First-principles data

According to r²SCAN+rVV10//rev-vdW-DF2, the sublimation 1/3 Ag3(C5BrF6N2)3(s) → AgBrC5F6N2(g) (C5BrF6N2 has SMILES FC(F)(F)c1n[n-]c(C(F)(F)F)c1Br) (molecular crystal, space group Pbca, 8 formula units per primitive cell) (remark: the same calculation in rev-vdW-DF2 missed its lab check on differences between like compounds) has a static sublimation energy (no vibrations) of 285.1 kJ/mol and a sublimation enthalpy at 298 K (estimated as the static energy minus 2RT) of 280.1 kJ/mol. At the r²SCAN+rVV10//rev-vdW-DF2 level, the reaction Ir(cod)(Cp)* → Ir(cyclo[CCHCHCHCH])(cod)* + H* on Ir(111) precovered with 5.6 CO per nm² (1.61 nm² cell, cod: 1,5-cyclooctadiene) (remark: the same calculation in rev-vdW-DF2 missed its lab check on clean surfaces' barriers; the barrier may be too low, as DFT didn't follow the whole path; any barrier to entering the layer is left out; the top lies below the separated reactants or products) shows an energy of the transition state relative to the gas-phase reactant of -1.55 eV.